When an In atom (neighbours O at 2.09, 2.11, 2.15, 2.17 and 2.34 Å; nearest metal Ga at 3.04 Å; 4.83 Å from the defect) at an O vacancy with two H 2.4 and 2.7 Å away (charge +1; as H2; the missing O was bonded to 1 In, 1 Ga and 1 Zn; the metals nearest to the vacant site are Ga at 2.0 Å, Zn at 2.0 Å, In at 2.9 Å, Ga at 3.1 Å and Ga at 3.2 Å) in amorphous multicomponent oxide with In, Ga and Zn cations in a mole ratio of 1:2:1 is calculated with HSE06 on r²SCAN geometries (remark: not checked against measurements; a learned potential made the glass; this method's Ga and In couplings were 30 to 70% too small in two measured radicals; the isotropic part lacks core polarization; this form is never the stable one in HSE06), the isotropic ¹¹⁵In hyperfine coupling is 107 MHz, the principal ¹¹⁵In hyperfine value (smallest in size) is 105 MHz, the principal ¹¹⁵In hyperfine value (middle in size) is 106 MHz and the principal ¹¹⁵In hyperfine value (largest in size) is 109 MHz.